Calculated properties

Compound; Case; Method; Remark; Result
non-crystalline Ga-Zn oxide of metal composition Ga:Zn = 1:1; "Ga atom (bonded to 6 O; to 5 O without the defect; 3.26 Å from the defect) at an O vacancy (charge +2; the missing O was bonded to 2 Ga and 1 Zn; nearest metals Zn at 1.6 Å, Ga at 2.2 Å, Ga at 2.6 Å, Zn at 3.2 Å and Ga at 3.3 Å)"; r2SCAN meta-GGA; "such values missed their lab check; a learned potential made the glass; includes a lasting rearrangement of the glass"; "NQCC C_Q for Ga-71 20.8 MHz; asymmetry parameter of the nuclear quadrupole interaction 0.48"
non-crystalline Ga-Zn oxide of metal composition Ga:Zn = 1:2; "Ga atom (with a share of the trapped electrons; neighbours O at 1.89, 1.90 and 1.95 Å; nearest metal Zn at 2.34 Å; 1.94 Å from the defect) at an O vacancy (charge 0; the missing O was bonded to 2 Ga and 1 Zn; nearest metals Zn at 1.5 Å, Ga at 1.9 Å, Ga at 2.4 Å, Ga at 2.9 Å and Zn at 3.2 Å)"; HSE06 on r2SCAN geometries; "such values missed their lab check; a learned potential made the glass; includes a lasting rearrangement of the glass"; "NQCC C_Q for Ga-71 -30.9 MHz; asymmetry parameter of the nuclear quadrupole interaction 0.14"
Ga2O3 with an amorphous structure; "Ga atom (bonded to 4 O; 2.79 Å from the defect) at an O vacancy with one H 2.6 Å away (charge -1; as H on metal; the missing O was bonded to 4 Ga; the metals nearest to the vacant site are Ga at 1.5 Å, Ga at 1.8 Å, Ga at 2.3 Å, Ga at 2.3 Å and Ga at 3.3 Å)"; r2SCAN meta-GGA; "such values missed their lab check; a learned potential made the glass; metals trap two of the electrons"; "NQCC C_Q for Ga-71 -24.1 MHz; asymmetry parameter of the nuclear quadrupole interaction 0.28"
non-crystalline Ga-Zn oxide of metal composition Ga:Zn = 2:1; "Ga atom (neighbours O at 1.81, 1.89, 2.10 and 2.14 Å; H at 1.60 Å; nearest metal Ga at 2.96 Å; 1.6 Å from the defect) at interstitial H (charge -1; as H on metal; nearest metals Ga at 1.6 Å, Zn at 1.8 Å, Ga at 2.9 Å, Ga at 3.2 Å and Zn at 3.2 Å)"; r2SCAN meta-GGA; "such values missed their lab check; a learned potential made the glass; usually not the lowest form at this charge"; "NQCC C_Q for Ga-71 -31.5 MHz; asymmetry parameter of the nuclear quadrupole interaction 0.51"
amorphous indium gallium zinc oxide with an atomic ratio of In:Ga:Zn = 1:4:1; "Ga atom (bonded to 4 O; 2.78 Å from the defect) at interstitial H (charge -1; as H on metal; nearest metals In at 1.7 Å, Ga at 2.6 Å, In at 2.7 Å, Ga at 2.8 Å and Zn at 2.8 Å)"; HSE06 on r2SCAN geometries; "such values missed their lab check; a learned potential made the glass; usually not the lowest form at this charge"; NQCC C_Q for Ga-71 22.1 MHz
non-crystalline In-Ga oxide of metal composition In:Ga = 1:5; "Ga atom (bonded to 5 O; 3.84 Å from the defect) at an O vacancy (charge +2; the missing O was bonded to 3 Ga; nearest metals Ga at 1.6 Å, Ga at 2.0 Å, Ga at 2.1 Å, In at 2.9 Å and Ga at 3.6 Å)"; r2SCAN meta-GGA; "such values missed their lab check; a learned potential made the glass"; "NQCC C_Q for Ga-71 13.6 MHz; asymmetry parameter of the nuclear quadrupole interaction 0.68"
non-crystalline Ga-Zn oxide of metal composition Ga:Zn = 5:1; Ga atom (bonded to 4 O at 1.82 to 1.88 Å), defect-free quenched configuration #7; r2SCAN meta-GGA; "such values missed their lab check; a learned potential made the glass"; "NQCC C_Q for Ga-71 14.7 MHz; asymmetry parameter of the nuclear quadrupole interaction 0.78"
non-crystalline In-Ga oxide of metal composition In:Ga = 1:2; "Ga atom (bonded to 4 O; 3.02 Å from the defect) at interstitial H (charge +1; as a hydroxyl; nearest metals Ga at 2.3 Å, Ga at 2.4 Å, In at 2.8 Å, Ga at 3.0 Å and Ga at 3.0 Å)"; HSE06 on r2SCAN geometries; "such values missed their lab check; a learned potential made the glass"; NQCC C_Q for Ga-71 -11.2 MHz